DFT results

## trigonal ordered Ge0.25Si0.75 [P3m1], neutral vacant germanium site (Va(Ge)), 36 atoms per supercell
r2SCAN results
mean outward relaxation of the nearest neighbours around the defect: -0.159 angstrom
largest displacement magnitude among host-lattice atoms: 0.218 angstrom